First-principles data

cubic PrAg4Zn [F-43m] by DFT (r2SCAN) -> volume 20.1 Å³ per atom
orthorhombic Cs2CaCl4 [Pbam] by r2SCAN+rVV10 -> volume 34.6 Å³ per atom
cubic YbNi2 [Fd-3m] by the free ion's multiplets -> free f ion's effective moment at 300 K 4.5 μB
monoclinic La2GaAlO6 [P21/c] by DFT (r2SCAN) -> calculated band gap 4.57 eV
tetragonal LiVAs [P4/nmm] by DFT-PBEsol -> net magnetic moment 0.00 μB per atom
monoclinic PdV2Br4Cl2 [C2/m] by r2SCAN+U+rVV10 -> formation energy -1.04 eV per atom
hexagonal Sr3AlN3 [P63/m] by hybrid DFT (HSE06) -> calculated band gap 1.41 eV
monoclinic SrMnO2 [P2/m] by r2SCAN+U -> formation energy -2.49 eV per atom